Calculations on the neutral point defect H_i in Hf3ZrS8 [P-3m1, trigonal] (36 atoms/cell) with PBE+D3(BJ) (remark: doubtful) yield a theoretical maximum bandgap in the neighbourhood of the Fermi energy of 0.654 eV.
Calculations on Ga4Al4P7As [P3m1, trigonal] with PBE0 yield a theoretical maximum bandgap in the neighbourhood of the Fermi energy of 2.578 eV and a theoretical HOMO-LUMO gap of 2.578 eV.